First-principles data

compound  space group  functional  result
Nb$_4$Ir$_4$Ga$_2$BiSb  I$\bar{4}$, No. 82  PBE0  shear modulus (Hill average) 81.42 GPa; Young's modulus (Hill average) 214.3 GPa; highest zone-centre vibration of the computed cell 261.9 cm⁻¹; energy of mixing from Nb2Ir2GaBi and Nb2Ir2GaSb in the I-42d structure 1.492 meV/atom; Poisson's ratio (Hill average) 0.316; longitudinal speed of sound in a polycrystal 5.080 km/s
FeSeS  P2$_1$/c, No. 14  r2SCAN+rVV10  formation energy -0.5 eV per atom